{"formula": "Ba2Mg17", "sg": "R-3m", "xc": "r2SCAN", "incompressibility [GPa]": 32}
{"formula": "La2PdAg", "sg": "P21/m", "xc": "r2SCAN", "elastic stiffness constant C44 [GPa]": 16.1, "elastic stiffness constant C55 [GPa]": 6.7, "elastic stiffness constant C66 [GPa]": 18.8, "elastic stiffness constant C15 [GPa]": 4.4, "elastic stiffness constant C25 [GPa]": 4.7, "elastic stiffness constant C35 [GPa]": -0.5}
{"formula": "LuRh4B4", "sg": "P42/nmc", "xc": "r2SCAN", "optical dielectric constant (real part, 633 nm)": -0.50, "dielectric loss factor ε″ at 633 nm wavelength": 21}
{"formula": "BaSrIrSi", "sg": "R3m", "xc": "r2SCAN+rVV10", "minimum iridium–silicon bond distance d_min [Å]": 2.41, "minimum strontium–silicon bond distance d_min [Å]": 3.21, "minimum barium–iridium bond distance d_min [Å]": 3.31}
{"formula": "MnCrTe4", "sg": "P2/m", "xc": "r2SCAN+rVV10", "mean atomic volume [A^3/atom]": 26}
{"formula": "Pd6Pt2Ge", "sg": "P-1", "xc": "r2SCAN", "mean atomic volume [A^3/atom]": 15}
{"formula": "Ca2Al3Si3O13", "sg": "P21/m", "xc": "r2SCAN", "effective hole mass parallel to b [m_e]": 1.3, "hole effective mass mh* at 3° from [001] [m_e]": 3.7}
{"formula": "CuInVO5", "sg": "P21/c", "xc": "r2SCAN+U", "Bader volume averaged over Cu sites [Å^3]": 9.3, "Bader volume averaged over In sites [Å^3]": 11.9, "Bader volume averaged over V sites [Å^3]": 7.5, "Bader volume averaged over O sites [Å^3]": 14.1}
{"formula": "ordered Sr1.5Ca0.5Ga", "sg": "Immm", "xc": "r2SCAN", "d ln M/d ln V": 1.11, "bulk modulus B [GPa]": 22.4}
{"formula": "SrLaAuTe2S", "sg": "Cmcm", "xc": "r2SCAN+rVV10", "strontium electric field gradient (Vzz) [×10²¹ V/m²]": -1.68, "asymmetry parameter η of the Sr EFG tensor": 0.30, "magnitude of the Sr quadrupole coupling constant [MHz]": 12.4, "maximum strontium nuclear quadrupole resonance (NQR) frequency [MHz]": 2.04, "lanthanum electric field gradient (Vzz) [×10²¹ V/m²]": -4.51, "asymmetry parameter η of the La EFG tensor": 0.12}
{"formula": "MgNi4O5(O2)2", "sg": "P2/c", "xc": "r2SCAN+U", "Ni 3d orbital occupancy per atom": 8.1, "VBM-referenced center of mass of the occupied Ni 3d partial DOS [eV]": -3.59, "O 2p orbital occupancy per atom": 4.7, "VBM-referenced center of mass of the occupied O 2p partial DOS [eV]": -4.12}
{"formula": "ordered SnSe0.5S0.5", "sg": "Pmn21", "xc": "r2SCAN+rVV10", "incompressibility [GPa]": 31}
{"formula": "C8H8Br2N2O3", "sg": "Cc", "xc": "r2SCAN+rVV10", "shear modulus G [GPa]": 6.7, "elastic modulus [GPa]": 17.4, "Poisson's ratio": 0.31, "ρ_calc [g/cm3]": 2.26, "bulk modulus B [GPa]": 14.1, "universal anisotropic index": 0.64}
{"formula": "Sc3AsTe3", "sg": "P63/m", "xc": "r2SCAN+rVV10", "mean Bader charge on scandium atoms [e]": 1.67, "mean Bader charge on arsenic atoms [e]": -1.68, "mean Bader charge on tellurium atoms [e]": -1.11}
{"formula": "TiPd4Zn2Sn", "sg": "P4/mmm", "xc": "r2SCAN", "Ti 3d orbital occupancy per atom": 2.7, "occupied Ti 3d band center relative to the Fermi level [eV]": -2.41, "Pd 4d orbital occupancy per atom": 9.4, "occupied Pd 4d band center relative to the Fermi level [eV]": -3.64, "Zn 3d orbital occupancy per atom": 10, "occupied Zn 3d band center relative to the Fermi level [eV]": -7.52}
{"formula": "HfIn", "sg": "P2/m", "xc": "r2SCAN", "mean atomic volume [A^3/atom]": 21}
{"formula": "Cs2K4Be2O5", "sg": "C2/m", "xc": "r2SCAN with spin–orbit coupling", "spin splitting of the valence band [meV]": 0.00, "linear spin-splitting coefficient for holes [eV Å]": 0.00, "magnitude of the conduction-band spin splitting [meV]": 0.00, "conduction-band spin-splitting coefficient α [eV Å]": 0.00}
{"formula": "TiNbSi", "sg": "Pnma", "xc": "r2SCAN", "mean imaginary dielectric constant ε₂ due to interband transitions at wavelengths of 800 to 2500 nm": 42}
{"formula": "Ag2PuCl6", "sg": "P21/c", "xc": "HSE06", "calculated minimum direct energy gap [eV]": 1.46}
{"formula": "Rb2SrU2S7", "sg": "I4/mmm", "xc": "r2SCAN+rVV10", "electron DOS effective mass [m_e]": 11, "conduction band effective density of states Nc at 300 K [cm⁻³]": 9.1e+20, "splitting between the lowest CB and the next like-spin CB [eV]": 0.00, "DOS effective mass m*_DOS (holes) [m_e]": 26, "NV (300 K) [cm⁻³]": 3.3e+21, "separation of the two highest valence bands in the VBM spin channel [eV]": 0.00}
{"formula": "Zn2VO4", "sg": "C2/m", "xc": "r2SCAN+U", "Bader volume averaged over Zn sites [Å^3]": 9.6, "Bader volume averaged over V sites [Å^3]": 7.0, "Bader volume averaged over O sites [Å^3]": 11.7}
{"formula": "Co8Pt3", "sg": "C2/m", "xc": "r2SCAN", "incompressibility [GPa]": 218}
{"formula": "C29H29NO8S2", "sg": "P1", "xc": "r2SCAN+rVV10", "mean Bader charge on carbon atoms [e]": 0.12, "mean Bader charge on hydrogen atoms [e]": 0.07, "mean Bader charge on oxygen atoms [e]": -1.29, "mean Bader charge on nitrogen atoms [e]": -1.37, "mean Bader charge on sulfur atoms [e]": 3.18}
{"formula": "MoFeCoNi", "sg": "I-4m2", "xc": "r2SCAN", "site-projected magnetic moment of Mo [Bohr magnetons]": -0.41, "site-projected magnetic moment of Fe [Bohr magnetons]": 2.59, "site-projected magnetic moment of Co [Bohr magnetons]": 1.16, "site-projected magnetic moment of Ni [Bohr magnetons]": -0.10}
{"formula": "Ca3CdON2", "sg": "P4/mmm", "xc": "r2SCAN", "energy above hull (E_hull) [meV/atom]": 15, "cohesive energy per atom [eV/atom]": 4.22, "ρ_calc [g/cm3]": 4.08}
{"formula": "Pt5Se4", "sg": "P21/c", "xc": "r2SCAN", "C_abs/V of a small sphere in water (400–700 nm) [μm²/μm³]": 18, "C_abs/V of a small sphere in water (700–1350 nm) [μm²/μm³]": 5.1}
{"formula": "Sr3In2P4", "sg": "C2/c", "xc": "r2SCAN+rVV10", "energy above hull (E_hull) [meV/atom]": 16, "cohesive energy per atom [eV/atom]": 3.82, "ρ_calc [g/cm3]": 4.22, "experiment": "Sr3In2P4 (orthorhombic, Pnnm): density = 4.28 g/cm³ (X-ray density)"}
{"formula": "BaSn2S3", "sg": "Pm", "case": "119Sn Mössbauer effect", "xc": "r2SCAN+rVV10", "average isomer shift relative to CaSnO3 or SnO2 [mm/s]": 3.17}
{"formula": "NaLiCu2O4", "sg": "Cm", "xc": "r2SCAN", "electron DOS effective mass [m_e]": 3.7, "conduction band effective density of states Nc at 300 K [cm⁻³]": 1.8e+20, "energy offset of the second conduction band from the first [eV]": 0.82, "hole mass [m_e]": 4.4, "DOS effective mass m*_DOS (holes) [m_e]": 12, "NV (300 K) [cm⁻³]": 1.1e+21}
{"formula": "TiNbAl", "sg": "Pnma", "xc": "r2SCAN", "mean atomic volume [A^3/atom]": 17}
{"formula": "NaLi2PdF8", "sg": "P2/m", "xc": "r2SCAN", "electron mass in a direction 21° away from the perpendicular to the b–c plane [m_e]": 4.1, "effective mass mn* for electrons 21° away from the c axis [m_e]": 22}
{"formula": "Ba5Co5O13Cl", "sg": "C2/m", "xc": "r2SCAN+U", "formation energy [eV/atom]": -2.0}